Simulation summary

HSE06 at r²SCAN's lattice run on quartz (SiO2) [P3_221, No. 154], (C_Si + Hf_Si) complex, C1 geometry, q = 0 (remark: the structure may be metastable in r2SCAN) finished: average distance between the defect C atom and 3 neighboring O atoms = 1.375 Å
DFT (r2SCAN) run on alpha-Al2O3, (C_Al + Si_Al) complex, C3 geometry, q = +2 finished: ⟨d(C–O)⟩ (defect C, 3 neighbors, 80-site cell, 1 k-point) = 1.299 Å, ⟨d(Si–O)⟩ (defect Si, 3 neighbors, 80-site cell, 1 k-point) = 1.774 Å, net spin magnetic moment = 0 μB